DFT results

| compound | symmetry | system | theory | remark | result |
|---|---|---|---|---|---|
| Mn2Rh6B | Fm-3m | - | HISS | - | D(E) averaged from about 0.4 eV below to about 0.4 eV above E_F 0.501 states/eV per atom; spin polarisation near the Fermi level -3.91 %; maximum atom-resolved spin moment 4.467 Bohr magnetons |
| Ba₂CuZn | P6₃/mmc, #194 | - | r²SCAN+rVV10 | - | D(E) averaged from about 0.4 eV below to about 0.4 eV above E_F 0.819 states/eV per atom |
| VPdS₂ | P6̄m2, #187 | neutral vacancy on the S sublattice (v_S), 36-atom cell, from the pure elements | PBEsol | - | formation enthalpy 3.19 eV |
| Mn2Ta2O7 | C2/m | Hf substituting for Ta, 1 in 6 | MGGAC | not the ground state | total spin magnetic moment of the cell 29 Bohr magnetons; maximum atom-resolved spin moment 4.577 Bohr magnetons |